Calculated properties

magnesium cobalt silicide (Mg3Co4Si4) (I-43m) by r2SCAN+SOC => electronic density of states near the Fermi level (within about 0.4 eV) 0.407 states/eV per atom
Nb2W2S3Se5 (Pm), neutral S-on-Se antisite (site 5 of 5), 24-atom cell by rVV10 => electronic density of states near the Fermi level (within about 0.4 eV) 0.468 states/eV per atom
A15 V3Si (Pm-3n) by PBEsol => electronic density of states near the Fermi level (within about 0.4 eV) 1.251 states/eV per atom
ZrNiSi (Imm2), neutral Zr interstitial, 24-atom cell by TASK => electronic density of states near the Fermi level (within about 0.4 eV) 0.464 states/eV per atom